DFT results

crystal; system; functional; remark; desorption energy of the etch product [eV]
amorphous HfF4; reaction Hf(Me2amd)3* + F* → Hf vacancy + HfF(Me2amd)3(g) (Me2amd = N,N'-dimethylacetamidinate) at a top Hf atom (originally bonded to 6 F), 1.39 nm² cell; ωB97M-V//r2SCAN+rVV10; "not checked against measurements; a state may be metastable; one site of one small amorphous model"; 3.18
GaF₃ in amorphous form; reaction Ga(HCOO)* + 2 F* → Ga vacancy + GaF2(HCOO)(g) at a top Ga atom (originally bonded to 5 F), 1.39 nm² cell; HSE06-D3(BJ)//r2SCAN+rVV10; "not checked against measurements; one site of one small amorphous model"; 2.75